r2SCAN meta-GGA predicts that cubic Laves phase NbCo2 (uniaxial strain ε = -2.4% along [111]) has a N(E) within ~0.2 eV of EF of 1.450 states/eV per atom, an energy relative to the unstrained structure of 8.711 meV atom⁻¹ and a stress along the uniaxial loading direction (positive for tension) of -9.391 GPa.
DFT (PBEsol) gives Gd4GeAsSe2 [P2/m, monoclinic] a N(E) within ~0.2 eV of EF of 0.504 states/eV per atom, a spin polarization ratio near the Fermi energy of -53.92 % and a largest atomic spin magnetic moment of 6.772 Bohr magnetons.